Simulation summary

Task: estimate the HSE06-D3(BJ)//r²SCAN+rVV10 result for the etch step (*Si)2(*SiCl)Si• + SF6(g) → (*Si)2(*SiCl)SiF + SF5(g) (the dangling bond taking F from SF6) on dimerized Si(100)-(2×1) with one terminal Si-Cl bond per dimer atom (simulation box with 1.18 nm² in-plane area) (remark: its k-points omit Γ, so the gap may be too wide).
Answer: vacuum-aligned lowest unoccupied level of the product slab, free of gaseous products -4.66 eV